Computed values

When a free-standing (011) slab of polar orthorhombic (Pca21) ZrO2 with 8 cation layers (1×2 slab, polar c axis, 1 added F⁻ at the positive face and as many F on O sites at the negative face per 76 Å² cell) is calculated with r2SCAN+rVV10 (remark: not checked against measurements; it may have no barrier to the lower form; only metastable), the mean bond length of F bound to 1 cation (at the polarization's negative face) is 1.92 Å, the mean Bader charge of F bound to 1 cation (at the polarization's negative face) is -0.71 e, the average bond length d_avg of O coordinated to 2 metal atoms at the surface with negative polarization charge is 2.01 Å, the average Bader charge of O bonded to 2 cations at the negative polar face is -1.29 e, the average bond length d_avg of O coordinated to 3 metal atoms at the surface with negative polarization charge is 2.12 Å and the average Bader charge of O bonded to 3 cations at the negative polar face is -1.31 e.
We ran r2SCAN+rVV10 on a free-standing (011) slab of polar orthorhombic (Pca21) HfO2 with 8 cation layers (1×2 slab, polar c axis, 3 added F⁻ at the positive face and as many F on O sites at the negative face per 74 Å² cell) (remark: not checked against measurements; it may have no barrier to the lower form; only metastable) and found that its mean bond length of F bound to 1 cation (at the polarization's positive face) is 1.91 Å, its mean Bader charge of F bound to 1 cation (at the polarization's positive face) is -0.70 e, its average M–F_2c bond length on the positive polar face is 2.17 Å, its average net atomic charge (Bader) of fluorine with 2 cation neighbors at the polarization's positive face is -0.77 e, its average M–O_2c bond length on the positive polar face is 2.00 Å and its average net atomic charge (Bader) of oxygen with 2 cation neighbors at the polarization's positive face is -1.27 e.